Simulation summary

[SOGGA] Cs₃PtO₄(100) (I4/mmm, No. 139), film 10.1 angstroms in thickness: density of states N(E) averaged over approximately E_F ± 0.2 eV = 1.512 states/eV per atom
[r2SCAN+SOC] W₅Ag(010) (Cmmm, No. 65), film 13.9 angstroms in thickness: density of states N(E) averaged over approximately E_F ± 0.2 eV = 0.830 states/eV per atom
[PBEsol] Mn2Fe5Co (I4mm), (100) surface, 7.9 Å film: density of states N(E) averaged over approximately E_F ± 0.2 eV = 1.174 states/eV per atom, near-E_F spin polarization = 11.06 %, maximum spin magnetic moment on a single atom = 2.686 μ_B
[HSE06] Ba4PtP (C2/c), (001) surface, 12.7 Å film: density of states N(E) averaged over approximately E_F ± 0.2 eV = 0.706 states/eV per atom
[vdW-DF-cx] Pd2AsTe (P21/c), (100) surface, 8.1 Å film: density of states N(E) averaged over approximately E_F ± 0.2 eV = 0.434 states/eV per atom
[PBEsol] Rh₃Cu(11-20) (P-6m2, No. 187), film 5.3 angstroms in thickness: density of states N(E) averaged over approximately E_F ± 0.2 eV = 1.777 states/eV per atom
[HSEsol] PtPd₄Cu₄(110) (I4/mmm, No. 139), film 11.4 angstroms in thickness: density of states N(E) averaged over approximately E_F ± 0.2 eV = 0.346 states/eV per atom
[v2-sregTM] CaLa₂Te₃(10-10) (P-3m1, No. 164), film 3.9 angstroms in thickness: density of states N(E) averaged over approximately E_F ± 0.2 eV = 1.182 states/eV per atom
[PBEsol] MgSc3Fe2 (P4/mmm), (110) surface, 4.4 Å film: density of states N(E) averaged over approximately E_F ± 0.2 eV = 1.344 states/eV per atom
[r2SCAN] NbW2S3Te3 (Cm), sheet, 3 layers: density of states N(E) averaged over approximately E_F ± 0.2 eV = 0.387 states/eV per atom
[r2SCAN] NbAuAl (P-6m2), (11-20) surface, 8.7 Å film: density of states N(E) averaged over approximately E_F ± 0.2 eV = 0.480 states/eV per atom
[r2SCAN+SOC] La₃AuAl₃Si₂(10-10) (P-62m, No. 189), film 6.2 angstroms in thickness: density of states N(E) averaged over approximately E_F ± 0.2 eV = 0.364 states/eV per atom
[OFR2] In₆GaBi₂ (C2/m, No. 12): density of states N(E) averaged over approximately E_F ± 0.2 eV = 0.424 states/eV per atom
[SG4] Sc₆ZnAl₅(010) (Cmmm, No. 65), film 21.2 angstroms in thickness: density of states N(E) averaged over approximately E_F ± 0.2 eV = 0.533 states/eV per atom
[PBEsol] YZr₅Zn₆(001) (Immm, No. 71), film 7.1 angstroms in thickness: density of states N(E) averaged over approximately E_F ± 0.2 eV = 1.232 states/eV per atom
[PBEsol] RuCo₂PtAl₄(11-20) (R-3m, No. 166), film 8.3 angstroms in thickness (remark: doubtful): density of states N(E) averaged over approximately E_F ± 0.2 eV = 0.587 states/eV per atom